Crystal  Case  Method  Remark  Initial-state O 1s binding-energy shift (relative to its element's mean in the defect-free film) [eV]  Initial-state O 1s binding-energy shift (relative to the same atom without the defect) [eV]
amorphous InGaZnO4 of low density (5.24 g/cm³)  O atom (bonded to 3 In and 1 Zn; 3.84 Å from the defect) at an O vacancy (charge 0; the missing O was bonded to 1 In, 1 Ga and 1 Zn; nearest metals Zn at 1.7 Å, In at 1.7 Å, Ga at 2.8 Å, In at 3.1 Å and Ga at 3.3 Å)  r²SCAN  not checked against measurements; a learned potential made the glass; with the core hole its sign may differ  -0.19  -0.18